First-principles data

DFT-r2SCAN predicts that In_Ga^{×} (next to 4 P) in In2Ga4P3Sb3 [Pmm2, No. 25] (24-atom host supercell) has a DOS near EF (about ±0.4 eV) of 0.024 states/eV per atom.

DFT-r2SCAN predicts that InGaAsSb [P3m1, No. 156] has a DOS near EF (about ±0.4 eV) of 0.089 states/eV per atom.

DFT (LDA) predicts that Cr_W in TaWTe4 [P-6m2, No. 187] (1 of 4 replaced) (remark: doubtful) has a DOS near EF (about ±0.4 eV) of 0.442 states/eV per atom.

revPBE+D3(BJ) gives Bi substituting for Sn (site 3 of 4) in SnGe [P3m1] (6.25% Bi) a DOS near EF (about ±0.4 eV) of 0.171 states/eV per atom.

DFT-r2SCAN predicts that V_Si^{×} (site 5 of 6) in ordered Sn0.2Ge0.2Si0.6 [R3m, No. 160] (30-atom host supercell) has a DOS near EF (about ±0.4 eV) of 0.200 states/eV per atom.

SCAN predicts that Ge_Al (next to 6 Al, 2 Cu, 2 Mo and 2 W) in WMoCuAl5 [P4/mmm, No. 123] (20% Ge substitution) (remark: doubtful) has a DOS near EF (about ±0.4 eV) of 0.364 states/eV per atom.

DFT-r2SCAN gives HfNbV2O8 [Pmmm, No. 47] a DOS near EF (about ±0.4 eV) of 0.363 states/eV per atom, a spin polarization near the Fermi level of 93.00 % and a maximum site-projected spin moment of 1.417 μ_B.

PBE+D3(BJ) gives Cu_i^{×} in Ga2NP [P3m1, No. 156] (36-atom host supercell) a DOS near EF (about ±0.4 eV) of 0.076 states/eV per atom.

DFT-PBEsol predicts that a neutral Si interstitial in Y2Sc2Si3 [P-6m2] (28-atom cell) has a DOS near EF (about ±0.4 eV) of 0.610 states/eV per atom.

DFT-r2SCAN predicts that a two-dimensional (2D) nanosheet of ordered In0.5Ga0.5O has a DOS near EF (about ±0.4 eV) of 0.106 states/eV per atom.

revTPSS gives Si substituting for C (site 4 of 4) in Ta6NbC7 [R-3m] (14.3% Si) a DOS near EF (about ±0.4 eV) of 0.415 states/eV per atom.

DFT-r2SCAN gives Ge3Si5C4 [Pm] a DOS near EF (about ±0.4 eV) of 0.159 states/eV per atom.

DFT-r2SCAN gives Te_As (next to 1 Sn and 3 Zn) in ZnSnAs2 [R3m, No. 160] (1 of 14 replaced) a DOS near EF (about ±0.4 eV) of 0.136 states/eV per atom.

PW91 gives Cl substituting for C (next to 6 Mo) in WMo3C4 [P63/mmc] (1 in 16) a DOS near EF (about ±0.4 eV) of 0.317 states/eV per atom.

DFT (LDA) predicts that Ru2Co5Ge2Si2 [P3m1, No. 156] has a DOS near EF (about ±0.4 eV) of 1.020 states/eV per atom, a spin polarization near the Fermi level of -17.41 % and a maximum site-projected spin moment of 1.149 μ_B.

DFT-PBEsol predicts that CoNiB [Fmmm, No. 69] has a DOS near EF (about ±0.4 eV) of 0.942 states/eV per atom, a spin polarization near the Fermi level of -18.87 % and a maximum site-projected spin moment of 0.625 μ_B.

optB88-vdW gives N_Se (next to 3 W) in TaWSe2Te2 [P3m1, No. 156] (12.5% N doping, +2% biaxial strain in the (0001) plane) a DOS near EF (about ±0.4 eV) of 0.446 states/eV per atom.

DFT-PBE gives Nb6AlSiC4 [P-6m2] a DOS near EF (about ±0.4 eV) of 0.390 states/eV per atom.

DFT-PBEsol predicts that Al_Ge in C54 TiGe2 (1 of 24 replaced) has a DOS near EF (about ±0.4 eV) of 0.398 states/eV per atom.

r2SCAN+rVV10 gives N_O (site 6 of 8) in W2TiMoO8 [Cm, No. 8] (4.17% N substitution) a DOS near EF (about ±0.4 eV) of 0.228 states/eV per atom.

WC predicts that RhCoAl2 [P4/mmm, No. 123] has a DOS near EF (about ±0.4 eV) of 0.369 states/eV per atom, a spin polarization near the Fermi level of 12.41 % and a maximum site-projected spin moment of 0.262 μ_B.

DFT-PBEsol gives Ta_Zr in ordered Zr0.5Ti0.5Si [P21/m, No. 11] (25% Ta substitution) a DOS near EF (about ±0.4 eV) of 0.370 states/eV per atom.

optB88-vdW gives v_Ta^{×} in TaNbVN3 [P3m1, No. 156] (24-atom host supercell) a DOS near EF (about ±0.4 eV) of 0.302 states/eV per atom, a total spin moment ms of the cell of 0.001 μ_B and a maximum site-projected spin moment of 0.000 μ_B.

PBE+D3(BJ) predicts that V_Cu^{×} in Sr2CuO2Br2 [I4/mmm, No. 139] (35-atom host supercell) has a DOS near EF (about ±0.4 eV) of 0.166 states/eV per atom.